First-principles data

With PBEsol+D3(BJ), we obtain for CsRbCaH4 [I4mm, #107] a static dielectric constant κ of 8.8.
With PBEsol, we obtain for NaScCuAgCl6 [R3, #146] a static dielectric constant κ of 9.1.
Calculations on Cs2PbCl2At2 [I4/mmm, #139] (under an applied pressure of 3 GPa) with r2SCAN yield a static dielectric constant κ of 8.3.
Calculations on InHOSe [P21/m, #11] with r2SCAN yield a static dielectric constant κ of 10.0.